crystal, symmetry, case, method, remark, result
rhombohedral Bi2Se3, R-3m, Mg on Bi's site, r²SCAN+rVV10 with HSE06 band edges + a hydrogenic model with r²SCAN's band mass, "spin-orbit coupling matters here, and is left out; this method missed its lab check", (0/−) CTL above the VBM 0.00 eV; (0/−) CTL below the CBM 0.81 eV
reaction Al(CH₃)₂I* → Al(CH₃)I* + CH₃* on Al/Cu-terminated η2-CuAl(001) (axes b < c < a), -, -, rev-vdW-DF2, this method missed its lab check, activation barrier relative to the adsorbed reactant 0.20 eV; transition-state energy relative to the gas-phase reactant -1.54 eV
amorphous In-Ga mixed oxide with a molar In-to-Ga ratio of 1:5, -, "Ga atom (neighbours O at 1.93, 1.97, 1.98 and 2.00 Å; H at 1.62 Å; nearest metal Ga at 2.99 Å; 1.62 Å from the defect) at an O vacancy with one H 3.2 Å away (charge -1; as H on metal; the missing O was bonded to 3 Ga; the metals nearest to the vacant site are Ga at 1.6 Å, In at 1.8 Å, Ga at 2.1 Å, Ga at 3.1 Å and Ga at 3.4 Å)", LAK ΔSCF on r²SCAN geometries, "not checked against measurements; a learned potential made the glass; metals trap two of the electrons, and in HSE06 such forms are almost never as stable as charge +1; without the cell's charged background, about 0.2 eV higher per unit of positive charge", XPS chemical shift ΔEb of the Ga 2p level relative to its mean in the defect-free film 0.16 eV
amorphous Ta₂O₅ network, -, "one Ne atom, at one cell's bottleneck, in a ring of 5 Ta and 5 O atoms, centred 1.72 Å from the nearest atom of the undisturbed glass, closest contact Ne to O 2.23 Å", r²SCAN+rVV10, "a learned potential made the glass; the top is approximate, as no saddle converged", hop length 4.9 angstrom; Δr_max of the glass atoms (initial to final state of the jump) 0.2 angstrom; Em of that single hop from its higher-energy site (coarser settings) 0.97 eV; ETS − E(deeper site) for that single hop at coarser settings 1.25 eV
H-transfer step AlH₃(N(CH₃)₃)* → AlH₂(N(CH₃)₃)* + H* on Ru(0001) carrying 11.8 preadsorbed F per nm², -, slab cell with a surface area of 1.02 nm², harmonic transition-state theory on r²SCAN+rVV10//rev-vdW-DF2, "the same calculation in rev-vdW-DF2 missed its lab check on clean surfaces' barriers; an adsorbed state may be short-lived; it may split as it lands; the saddle has no imaginary mode on a rigid slab; the saddle is mainly another motion than the bond's breaking; may be too fast, as any rise to the separated fragments isn't counted", log10 kf(200 °C) in s⁻¹ 12.1; log10 kf(300 °C) in s⁻¹ 12.2; log10 kf(400 °C) in s⁻¹ 12.2
one Br atom on free-standing 1H-MoS₂ monolayer doped with one O on an upper-face S site, -, -, transition-state theory on HSE06-D3(BJ) on r²SCAN+rVV10 geometries, "not checked against measurements; bonds of the sheet break open; new bonds form within the sheet; the atom probably desorbs more easily than it passes; rough, by a factor of ten or more; no tunnelling", "lg k (s⁻¹) for through-sheet crossing from the site reached on landing from above, 25 °C -120.8; lg k (s⁻¹) for through-sheet crossing from the site reached on landing from above, 400 °C -47.4"
H diffusion along the coincidence interface of Ru(0001) with Al-terminated α-Al2O3(0001), -, "3:1 coincidence cell, rotation angle 30°, Al₂O₃ strained by -1.6% and -1.6%", DFT-PBEsol, the same calculation in r2SCAN missed its lab check; an idealized interface; some host atoms leave their sites in the lowest form; the cell's two interfaces act on each other across the thin layer, "H_i migration barrier, [21̄1̄0] direction 0.45 eV; H_i migration barrier, [011̄0] direction 0.45 eV"
α-Al₂O₃, -, "Be atom occupying an Al lattice site, spin magnetic moments of 1 and 0 μB in charge states 0 and -1, respectively", DFT-HSE06, -, offset ΔQ of the potential energy curve minima for charge states 0 and -1 1.54 amu^½ Å; largest shift in atomic position between the relaxed 0 and -1 charge states 0.14 angstrom
"interfacial N dangling bond backed by two Si and one Al, with F added, in Si₃N₄ on the polar faces of Al₀.₂₅Ga₀.₇₅N", -, "1.1 Å on the a-Si₃N₄ side of interface 1, Al₀.₂₅Ga₀.₇₅N(0001) metal face", DFT-r2SCAN, "one site in one model; the site was built around H, so may be tight; a lower structure may be missing; the passivant doesn't stay bonded at the defect; the defect moves or rebonds away from this site; not checked against measurements", "energy required to remove the F atom to a free neutral atom at fixed defect charge -1 2.34 eV; F removal energy referenced to the free atom at EF = (Ec + Ev)/2 of Al₀.₂₅Ga₀.₇₅N (positive if bound) 2.37 eV; fluorine binding energy referenced to the isolated atom in the n-type limit (Fermi energy at the CBM of Al₀.₂₅Ga₀.₇₅N, positive if favorable) 3.82 eV"
second intermediate in the aqueous cleavage of the Si-O bond of Si(CF3)(OH)2-OSiH3 (a cluster model of a low-k film or a silane's monolayer) by water, -, "3 further explicit waters, in pure water, associative path; at this point: adduct", ωB97M-V/SMD//B3LYP-D4, -, Si-O WBO (bond to leaving group) 0.65; net atomic charge of the silicon centre from intrinsic atomic orbitals 1.75 e; IAO-derived partial atomic charge on the O being displaced -1.02 e
a parallel bilayer of MgBr2 on HfSe2 in AbC BcA stacking, -, "sites lettered from the bottom, anions in capitals, strained to a common lattice", r²SCAN+rVV10, not checked against measurements, vacuum-aligned VBM at Γ (upper-side vacuum) -5.900 eV; share of the VBM partial charge density in layer 1 from the bottom 100 %; share of the VBM partial charge density in layer 2 from the bottom 0.00 %; conduction band edge at M with respect to the vacuum level above the slab -4.880 eV; wavefunction weight on layer 1 from the bottom at the conduction band edge Ec 100 %; wavefunction weight on layer 2 from the bottom at the conduction band edge Ec 0.00 %
amorphous In-Ga-Zn oxide (In:Ga:Zn = 3:2:1), -, "O atom (bonded to 3 In; 3.96 Å from the defect) at interstitial H (charge -1; as H on metal; nearest metals Ga at 1.5 Å, In at 2.3 Å, Ga at 3.4 Å, Ga at 3.7 Å and Zn at 3.8 Å)", LAK on r²SCAN geometries, such values missed their lab check; a learned potential made the glass; usually not the lowest form at this charge; includes a lasting rearrangement of the glass, ¹⁷O C_Q 5.86 MHz
the reaction (CH3)3CNH* → CH3C(CH3)NH* + CH3* on Hf/N-terminated HfN(100), -, -, harmonic transition-state theory on r²SCAN+rVV10//rev-vdW-DF2, the same calculation in rev-vdW-DF2 missed its lab check on barriers, log10 kf(200 °C) in s⁻¹ -1.5; log10 kf(300 °C) in s⁻¹ 1.1; log10 kf(400 °C) in s⁻¹ 2.9; base-10 logarithm of the per-site reverse rate constant in s⁻¹ at 300 °C and unit coverages -3.5
SiC, P6₃mc, "carbon vacancy in the carbon core of the 90° basal Shockley partial dislocation, 4H polytype, Burgers vector 1/3⟨1-100⟩, line along ⟨11-20⟩, glide plane (0001), core structure: glide set, with the single-period reconstruction, one defect per 12.3 Å of line", DFT-r2SCAN, -, "distance of the lowest-energy site from the dislocation core centre, charge state 0 0.8 angstrom; Voronoi excess volume, before segregation, of its most favourable core site at charge 0 -7.6 %"
amorphous HfAl2O5, -, "reaction Hf-O + NH3 → Hf-NH2 + H-O of one molecule with one Hf-O bond, lowest found in a search over such bonds", r²SCAN on r²SCAN+rVV10 geometries, the same calculation in r2SCAN+rVV10 missed its lab check on reaction energies; a learned potential made the glass; the search is unsure in glasses with a metal, "energy of reaction from the separated gas molecule and glass, negative when energetically favored -0.20 eV"
"vacancy-compensated Gd-doped Pca2₁ ZrO₂, Gd on 12.5% of cation sites and vacancies on 3.12% of O sites", -, "in-plane lattice fixed to the polar phase's (111) plane at +2% biaxial strain, most stable orientation of this phase, one Zr₂₈Gd₄O₆₂ special quasirandom structure", r²SCAN+rVV10, not checked against measurements; the best-oriented polar phase is strongly distorted, shortest pseudocubic lattice parameter 5.157 angstrom; middle pseudocubic lattice parameter 5.196 angstrom; longest pseudocubic lattice parameter 5.328 angstrom
"w-Al₀.₇₅Sc₀.₂₅N:(Si,C) with Si substituting 4.17% of cations and C substituting 4.17% of anions", -, "fully relaxed, one Al₃₄Sc₁₂Si₂C₂N₄₆ SQS, uniform switching through the layered hexagonal (P6_3/mmc) structure", HSE06 on r²SCAN+rVV10 geometries, not checked against measurements, ferroelectric switching energy barrier 146.7 meV per formula unit
amorphous In-Zn mixed oxide with a molar In-to-Zn ratio of 1:5, -, "O atom (bonded to 1 In and 3 Zn; 3.62 Å from the defect) at an O vacancy (charge 0; the missing O was bonded to 4 Zn; nearest metals Zn at 1.6 Å, Zn at 1.8 Å, Zn at 1.8 Å, Zn at 2.2 Å and Zn at 2.7 Å)", LAK on r²SCAN geometries, such values missed their lab check; a learned potential made the glass; it may ionize in a larger cell, ¹⁷O C_Q 2.35 MHz
otherwise clean InSb(110) surface, -, "reaction H* + H* → H2(g) (recombinative desorption) at two bonded surface atoms (In-H and Sb-H), in-plane supercell area 1.80 nm²", rev-vdW-DF2//r²SCAN+rVV10, not checked against measurements, "net reaction energy to the desorbed, separated products -0.43 eV; reaction energy with products still adsorbed -0.49 eV; energy cost of desorbing the gaseous product from the surface 0.06 eV"
amorphous form of Ga₂O₃, -, "O atom (bonded to 3 Ga; 2.38 Å from the defect) at interstitial H (charge +1; as a hydroxyl; nearest metals Ga at 2.3 Å, Ga at 2.4 Å, Ga at 2.4 Å, Ga at 2.5 Å and Ga at 2.9 Å)", HSE06 on r²SCAN geometries, such values missed their lab check; a learned potential made the glass, ¹⁷O C_Q 4.89 MHz
interstitial oxygen in amorphous indium gallium zinc oxide (In:Ga:Zn = 1:2:1), -, -, DFT-HSE06, a learned potential made the glass; not checked against measurements; it may sooner change its charge at some sites; a lower hop is often missed, "standard deviation over sites of the lowest single-hop barrier (charge -2, the spare oxide ion moves on) 0.33 eV"
diamond (C), -, "Si-vacancy complex, spin magnetic moments of 2 and 1 μB in charge states 0 and -1, respectively", DD-r²SCAN, such values missed their lab check, classical (Franck-Condon) emission energy for radiative electron capture at charge 0 3.81 eV; vertical photoionisation energy for electron release from charge state -1 4.13 eV; vertical emission energy for radiative capture of a hole by the defect in charge state -1 1.45 eV; vertical photoionisation energy for hole release from charge state 0 1.78 eV
isolated Si atom adsorbed on the basal plane of single-layer 1T-PtS₂, -, -, DFT-PBEsol, not checked against measurements, Eb of the adatom relative to the free atom (negative = bound) -2.607 eV
amorphous In-Ga-Zn oxide (In:Ga:Zn = 10:1:1), -, "In atom (bonded to 5 O at 2.03 to 2.42 Å), defect-free, quenched sample 6", DFT-r2SCAN, "such values missed their lab check, which had only other elements; a learned potential made the glass", ¹¹⁵In NMR quadrupolar coupling parameter C_Q -330 MHz; EFG tensor asymmetry 0.12
Co, Fm3̄m, "C-N interstitial pair, 108-site cell, pair separation 4.97 Å, no common host neighbours, C with 6 and N with 6 Co neighbours", DFT-r2SCAN, not checked against measurements; r2SCAN overstates cobalt's moment, Eb (positive if bound) 0.060 eV
the reaction SiF3CH3* → SiF2CH3* + F* on Si-terminated ZrSi2(021) (axes c < a < b), -, -, rev-vdW-DF2, not checked against measurements, ΔEr (each adsorbed species calculated separately) -0.69 eV
TaN, P6̄m2, "unsupported 1.3-nm-thick nanosheet with (0001) faces, made, conduction along [11̄00] at 300 K, ordered array of 6.7 fluorine adatoms per nm² on the upper face of 9 atomic layers ending in tantalum on both sides", RPBE on rescaled r²SCAN geometries, not checked against measurements; a slightly lower magnetic state may exist, ballistic electrical conductance per unit transverse length 5.22 G₀/nm; area-specific ballistic conductance G_bal/A 0.309 ×10¹⁵ S/m²; (G_bal/A)/(G_bal/A)_bulk 7.47; ratio of electrical conductivity to that of the bulk for a common constant relaxation time 6.32
reaction AlCl* → Al* + Cl* on Al-terminated D023-ZrAl3(110), -, -, r²SCAN+rVV10//rev-vdW-DF2, this method puts whole depositions too far uphill, ΔEr (each adsorbed species calculated separately) -0.29 eV
h-BN, P6₃/mmc, "complex of a C atom occupying a B lattice site and an Al atom occupying a B lattice site, at the measured lattice, charge 0, spin 1/2, about C1 symmetry, nucleus: Al with 4 N at 1.75 to 2.09 Å, part of the defect, 2.72 Å from the atom with the most spin", DFT-HSE06, -, e²qQ/h of ²⁷Al 17.6 MHz; asymmetry parameter of the electric-field-gradient (EFG) tensor 0.21; integrated spin magnetization in the atom's Voronoi volume 0.023 electrons; Ns↑ − Ns↓ in the atom's PAW sphere 0.003 electrons; p-projected spin magnetization within the atom's PAW sphere 0.006 electrons; d contribution to the site's PAW-sphere spin magnetisation 0.003 electrons
"fluorinated bixbyite Y2O3(111), with 3.1 F per nm²", -, "reaction Y* + F* + H2(g) → YH* + HF(g) at a top Y atom (originally bonded to 3 O and 3 F), 1.94 nm² cell", r²SCAN+rVV10, not checked against measurements, reaction energy of the ligand's uptake 2.48 eV
"GaAlAs₂:Zn (P-4m2, [Zn] = 6.8×10²⁰ cm⁻³, 6.25% of Al sites)", -, "long-range-ordered alloy, regularly spaced neutral dopants, constrained to the pristine r2SCAN cell, no SO coupling", LAK on r²SCAN geometries, the same calculation in HSE06 missed its lab check, optical mass for E ∥ c in the rigid-band model of the undoped crystal at matched hole density 0.498 m_e; optical effective mass in the plane normal to c of the pure host with the Fermi level rigidly shifted to give the same hole density 0.499 m_e
oxidation of the Zn–Te bond in the ZnTe cluster model Zn(OH)(H₂O)₂-TeH by H₂O₂ in aqueous solution, -, "stepwise oxidative pathway, 1 M etchant, 3 added explicit waters", ωB97M-V/SMD//B3LYP-D4, "this method missed its lab check; probably too high, as this functional overestimates saddles with a long O-O bond; includes the metal's uptake of water; the metal may hold too few waters", "TS2 electronic energy relative to separated reactants (Te-O forms, Zn-Te breaks, O-O breaks, H transfer) 24.8 kJ mol⁻¹"